Calculated properties

## Hf4Te3Se5 (P3m1), temperature: 300, bands: hse06, doping: 20
Boltzmann transport with scattering in proportion to the density of states (r2SCAN's bands fitted to HSE06's, with spin-orbit coupling) results
Seebeck coefficient α with DOS-proportional scattering at an n-type carrier density of 10²⁰ cm⁻³ and 300 K: -107 uV/K
thermopower at p = 10²⁰ cm⁻³ and T = 300 K with a scattering rate proportional to the density of states: 42 uV/K